RPBE gives iron impurity diffusion along the Σ7 [-111](321) STGB of FCC aluminum (remark: the same calculation in r2SCAN missed its lab check; metastable, as the host can rebuild around the defect) a segregation energy referenced to the solute's lowest-energy site in bulk Al (negative values favor segregation) of -0.81 eV.
DFT (r2SCAN) gives rhodium at the gallium position (RhGa) in hexagonal gallium nitride (q = +2) an average Bader charge of 3 N atoms 1.9 Å from the defect center of -1.29 e, a QTAIM charge of a single N atom 2.0 Å away from the defect centre of -1.31 e, a QTAIM charge of a single N atom 3.2 Å away from the defect centre of -1.61 e and an average Bader charge of 10 Ga atoms 3.2 Å from the defect center of 1.61 e.
B3LYP-D4/C-PCM predicts that the aqueous TaO(OH)2-OTaO(OH)2 + F⁻ reaction (Ta–O cleavage, Ta2O5 cluster model) (4 additional explicit water molecules, 1 M etchant, pathway in which the metal first binds the incoming group) (remark: this method missed its lab check; the metal has fewer neighbors than in many solids, so may react far more easily than its film; the metal may hold too few waters; ωB97M-V's barriers on metals are below measured ones; forms with a further bridge, which can be much lower, were left out) has a G(top) − G(bottom) at 25 °C for the two points that set the ωB97M-V barrier of 55.4 kJ/mol.
PBE0-D3(BJ)//ωB97X-D3(BJ) predicts that gaseous Mo(CH3CH(CH3)O)(N(CH3)2)3 has a singlet–triplet splitting E(T) − E(S) of 27.3 kJ/mol.
DFT-LDA predicts that wz-ZnO with a cation-site Cd concentration of 8.33% ((0001) layer biaxially strained by +3%, one Zn44Cd4O48 quasirandom cell, no configurational averaging) (remark: not checked against measurements) has a k_t² of 17.2 %.
LAK on r²SCAN geometries predicts that wurtzite CdSe (P63mc) with an Br-for-Se substitution level of 2.78%, 4.9×10²⁰ per cm³ (neutral dopants in a periodic supercell, lattice constants fixed at the undoped r2SCAN+rVV10 values, without SOC) (remark: not checked against measurements) has a Fermi energy above the conduction band edge for jellium doping of the pure host to the same electron density of 1.017 eV.
PBEsol on HSE06 geometries predicts that the copper-indium pair (CuZn–InZn) in wurtzite zinc oxide (charge +1, spin 1/2, about C1 symmetry, nucleus: O with 1 Cu at 1.91 Å and 3 Zn at 1.95 to 2.01 Å, 1.91 Å from the atom with the most spin) (remark: the sign means little, as η is near 1) has a C_Q(¹⁷O) of -1.41 MHz.
r²SCAN+rVV10//rev-vdW-DF2 gives the reaction Ta(N(CH3)2)4(NH)* + H* → Ta(N(CH3)2)3(NH)* + HN(CH3)2* on N-terminated ε-TaN(10-11) (remark: the same calculation in rev-vdW-DF2 missed its lab check) an activation energy relative to the separately adsorbed reactants of 2.39 eV.